RhCoFe2 (Fm-3m, no. 225) was studied in r²SCAN, where its largest atomic moment equals 3.28 μB, its magnetisation equals 2.15 T, its size of the spin polarisation at Fermi level equals 58 % and its lead of parallel spins over the best other order equals 189 meV per magnetic atom.